Task: estimate the a mean-field microkinetic model on RPBE//rev-vdW-DF2 (worse than guessing on published processes) result for thermal AB-cycle ALD of Mo$_{3}$Si (A = MoO$_{2}$Br$_{2}$, B = Si$_{2}$H$_{6}$) on Si-terminated Mo$_{3}$Si(110) (doses: 10 Pa for 2 s then 100 Pa for 10 s, with 5 s purges) (remark: this model missed its lab check; some by-products' volatility is assumed; saturation is unsure, as dense layers rebuild the surface; no growth of Mo3Si, with solid SiO2 favoured; that may be false, as this functional puts deposition too far uphill).
Answer: net Mo deposition per ALD cycle at 100 °C 0.00 atoms/nm², net Si deposition per ALD cycle at 100 °C 0.00 atoms/nm², net Mo deposition per ALD cycle at 200 °C 0.00 atoms/nm², net Si deposition per ALD cycle at 200 °C 0.00 atoms/nm², net Mo deposition per ALD cycle at 300 °C 0.00 atoms/nm² and net Si deposition per ALD cycle at 300 °C 0.00 atoms/nm²